Calculated properties

When Fe2Ir3 [R-3m, no. 166] is calculated with r2SCAN, the bulk modulus is 275 GPa.
When LiY(SeO4)2 [I-4, no. 82] is calculated with PBE0, the E_form is -1.6 eV atom⁻¹.
When Zr3Ir [I-42m, no. 121] is calculated with r2SCAN, the E_form is -0.6 eV atom⁻¹.
We ran r2SCAN on BaZn2O3 [Immm, no. 71] and found that its elongation of the equilibrium morphology is 1.04, its degree of flatness of the equilibrium particle shape is 1.21, its area fraction of the dominant facet family in the Wulff shape is 22 %, its weighted surface energy γ̄ (Wulff shape) is 0.91 J/m2, its formation energy of a 5-nanometer particle is -1.936 eV atom⁻¹ and its sphericity of the equilibrium crystal shape is 0.962.